1. Pd2CuSn (P4/mmm): DFT (r2SCAN) E_form -0.36 eV per atom